tetragonal BaN2Sn (I-42d)
functional: SOGGA
atomic volume: 17.9 A^3/atom

monoclinic HfS3 (P2_1/m)
functional: LDA+U
atomic volume: 19.2 A^3/atom

tetragonal HfIn4Ta (P4/mmm)
functional: r2SCAN+SOC
atomic volume: 22.3 A^3/atom

Sr4GeTeI2 (P2/m), -3% uniaxial strain along [100]
functional: rev-vdW-DF2
atomic volume: 37.9 A^3/atom